{"compound": "HfRhCuAl", "space_group": "F-43m", "method": "DFT-r2SCAN", "volume [Å³/atom]": 15.1}
{"compound": "ScPdSi(001) surface", "space_group": "Pnma", "system": "14.9-Å-thick slab", "method": "DFT-PBEsol", "surface energy [J/m2]": 1.97}
{"compound": "ordered In0.75Ga0.25As", "space_group": "P-4m2", "system": "neutral native As interstitial, 32-atom supercell, referenced to the pure elements", "method": "PET-OMat-S (machine-learned potential)", "formation energy [eV]": 2.29}
{"compound": "Cu4In4Se5S3", "space_group": "Imm2", "method": "WC", "remark": "doubtful: it includes the strain energy of another functional's geometry", "energy of mixing from CuInS2 and CuInSe2 in the P-4m2 structure [meV/atom]": 4.925}
{"compound": "Y2ScZn(110) surface", "space_group": "P4mm", "system": "12.1-Å-thick slab", "method": "DFT-r2SCAN", "mean distance to the nearest neighbour [Å]": 3.010, "distance between the film's outermost nuclei [Å]": 9.876, "shortest distance between two atoms [Å]": 2.759}
{"compound": "Pd8AuSn2(001) surface", "space_group": "Immm", "system": "17.9-Å-thick slab", "method": "SG4", "density of states within about 0.2 eV of the Fermi level [states/eV per atom]": 0.489}
{"compound": "Te (tellurium)", "space_group": "P3121", "system": "substitutional Cu, 1 out of 27", "method": "DFT-HSE06", "calculated widest gap near the Fermi level [eV]": 0.303, "calculated gap between filled and empty levels [eV]": 0.000, "measured": "undoped Te (P3121): band gap = 0.33 eV (298 K)"}
{"compound": "TaMnIrRh", "space_group": "I-4m2", "system": "neutral antisite Mn on the Rh sublattice, 32-atom supercell, referenced to the pure elements", "method": "DFT-HSE06", "remark": "doubtful: it includes the strain energy of another functional's geometry", "formation energy [eV]": 1.56}